At the r²SCAN level, substitutional Mn at the Al site of the Σ5 (310)[001] symmetric tilt grain boundary in CsCl-type RhAl (on the Al site under the strongest compression, 1 solute/0.84 nm²) (remark: not checked against measurements) shows a bulk-to-segregation-site energy difference for the solute, substitutional in bulk RhAl as reference (negative = exothermic segregation) of 0.35 eV.